First-principles data

formula, space group, system, functional, remark, result
ReW₂Te₄Se₂, P3m1, -, r2SCAN+rVV10, -, density 9.059 g/cm³; mean distance to the nearest neighbour 2.651 Å; lattice constant a 3.496 Å; lattice constant c 21.17 Å; mean distance from the Re site to its 6 nearest neighbours 2.523 Å
TaCa₂ScO₆, Fm3̄m, -, BEEF-vdW, -, mean electron effective mass 0.59 m_e
C₅FeO₅, C2/c, -1% biaxial strain in the (001) plane, HISS, -, calculated smallest direct gap 5.475 eV
VAsO₅, P4/nmm, -, rev-vdW-DF2, -, formation energy -1.81 eV/atom
TaRh, P4/mmm, -, HSE06, -, density of states within about 0.2 eV of the Fermi level 0.574 states/eV per atom; mean Fermi velocity 8.243 10⁵ m/s
ordered Sn₀.₂₅Ge₀.₇₅S, Pmmm, at 1.5 GPa, PBEsol, -, volume 19.8 Å³/atom
PtFe6Ni7, P4/mmm, at 1.5 GPa, EAM (force field), -, volume 11.3 Å³/atom
ZnRhSr₂, P2₁/m, -, PET-OMat-S (machine-learned potential), -, formation energy -0.33 eV/atom
W5Al, C2/m, -, PET-OMat-S (machine-learned potential), without LO-TO splitting, highest zone-center phonon frequency 314 cm-1
Tl4S5Te, I4/m, -, SevenNet-l3i5 (machine-learned potential), without LO-TO splitting, highest zone-center phonon frequency 200 cm-1
Al₇NiCo₂Ru₄, C2/m, -, PBEsol, -, volume 12.5 Å³/atom
Ga₂AgTa, P4/mmm, -, r²SCAN, -, density of states within about 0.2 eV of the Fermi level 0.252 states/eV per atom; mean Fermi velocity 7.021 10⁵ m/s; shear modulus (Hill average) 56.79 GPa; Young's modulus (Hill average) 150.7 GPa; elastic constant C11 204.6 GPa; elastic constant C12 123.0 GPa
RhCu5, P4/mmm, -, RPA@r2SCAN, -, energy relative to the C2/m structure 19.86 meV/atom
LaSI, R3̄m, -, rev-vdW-DF2, -, volume 34.9 Å³/atom
C₁₆H₁₆N₂Te₄, P1̄, -, HSE06+D3(BJ), -, calculated band gap 1.01 eV
W₃Si₂, P4/mbm, -, PET-OMat-S (machine-learned potential), -, shear modulus (Hill average) 70.75 GPa; Young's modulus (Hill average) 192.7 GPa; elastic constant C11 294.0 GPa; elastic constant C12 204.8 GPa; elastic constant C13 202.3 GPa; elastic constant C33 288.1 GPa
Al₄Hf₂Y, I4/mmm, -, PBEsol, -, formation energy -0.40 eV/atom
FeBiO₃, R3̄c, -, PBEsol, doubtful, formation energy -1.24 eV/atom
V2MoFe, Fm-3m, -, HSE06, -, Poisson's ratio (Hill average) 0.282; longitudinal speed of sound in a polycrystal 7.103 km/s; transverse speed of sound in a polycrystal 3.914 km/s; elastic Debye temperature 556.5 K
TaTi₃C₃, Cmcm, -, MACE-MPA-0 (machine-learned potential), without LO-TO splitting, highest zone-center phonon frequency 661 cm-1
Sn₄MoC₅, P3m1, -, PET-OMat-S (machine-learned potential), -, formation energy 0.79 eV/atom
MgLi₂I₄, Cmmm, -, PBEsol, -, lowest optical phonon at the zone centre (negative if imaginary) 52.39 cm⁻¹
Al₄Ag, R3̄m, -, EAM (force field), -, volume 16.6 Å³/atom
FeB₂, R3̄m, -, SCAN, doubtful: it includes the strain energy of another functional's geometry, formation energy -0.03 eV/atom
PtCs₄O₄, C2/m, -3% biaxial strain in the (001) plane, SevenNet-0 (machine-learned potential), -, volume 25.1 Å³/atom
Mg2Ge, Pnma, -, TASK, -, density of states within about 0.4 eV of the Fermi level 0.062 states/eV per atom
NiCa₄S₆, R3̄c, -, PBEsol, -, bulk modulus 52 GPa
Ga₃Zn₅La₂, P4̄m2, -, SOGGA, doubtful, density of states within about 0.2 eV of the Fermi level 0.358 states/eV per atom
CuPd₄Pt₃, I4/mmm, at 15 GPa, r²SCAN, -, volume 13.8 Å³/atom
BaSbTe₂F, P4/mmm, -, r²SCAN, -, density of states within about 0.2 eV of the Fermi level 0.001 states/eV per atom; shear modulus (Hill average) 24.43 GPa; Young's modulus (Hill average) 62.58 GPa; elastic constant C11 108.2 GPa; elastic constant C12 19.64 GPa; elastic constant C13 15.83 GPa
ordered Zr₀.₅Ti₀.₅Se₁.₅Te₀.₅, Cm, -, r2SCAN+rVV10, -, density of states within about 0.2 eV of the Fermi level 0.175 states/eV per atom
PtN₂, Pa3̄, -1% biaxial strain in the (111) plane, LDA, -, volume 9.0 Å³/atom